Calculated properties

At the DFT (LDA) level, a (101) slab of intermetallic Sc5Au4In (space group P4/mmm, no. 123) (13.2 Å film) (remark: doubtful: it includes the strain energy of another functional's geometry) shows a surface energy of 1.7 J/m². According to r2SCAN+rVV10, SrGe2I3Br3 (space group Cm, no. 8) has a CBM effective mass of 0.55 m₀. At the DFT-r2SCAN level, a (110) slab of intermetallic Mg2AuAg (space group Fm-3m, no. 225) (9.2 Å film) shows a mean nearest-neighbour (NN) spacing of 2.784 angstrom, a slab thickness d between the centres of the outermost atoms of 7.018 angstrom and a closest atom–atom distance of 2.713 angstrom. At the AM05 level, a neutral tin-site vacancy in silver tin antimonide Ag6SnSb (space group P4/mmm, no. 123) (32-atom cell) shows an electronic DOS in a window of about ±0.4 eV centered on the Fermi energy of 0.302 states/eV per atom. According to SCAN+rVV10, CaMg3Al8 (space group P3m1) has an electronic DOS in a window of about ±0.4 eV centered on the Fermi energy of 0.422 states/eV per atom. According to DFT-HSE06, a (100) slab of intermetallic V8Mo (space group I4/mmm, no. 139) (13.4 Å film) (remark: doubtful: it includes the strain energy of another functional's geometry) has a surface energy of 2.6 J/m². According to DFT-PBEsol, Ce2SeF4 (space group R-3m, no. 166) has an atomic volume of 16 A^3/atom. According to DFT-r2SCAN, a neutral nitrogen-site vacancy in calcium platinum gold nitride Ca2PtAuN (space group P4/mmm, no. 123) (30-atom cell, from the pure elements) has a defect formation energy of 1.3 eV.